Calculated properties

Compound & Case & Theory & Remark & Core-level Rh 3d5/2 binding energy (from the Fermi level, calibrated to one measured line) [eV] & Core-level Rh 3d5/2 binding-energy shift (relative to the substrate's own line) [eV] \\
\hline
bare (111)-oriented rhodium surface & surface Rh atom (bonded to 9 Rh, and to I and Ti of the adsorbate; 0.1 Å above the adsorbate-free surface's top heavy atom; one of 4 alike) beside intact adsorbed TiI4, θ = 1.01 nm⁻² & RPBE ΔSCF on r2SCAN+rVV10 geometries & its lab check passed, but had no case like this; partly dissociated, with a bond stretched by over 18%; at best metastable, as a reacted form is lower & 306.89 & -0.33 \\